- (001) rutile HfO2 surface, film thickness 8.0 Å: WC IP 5.21 eV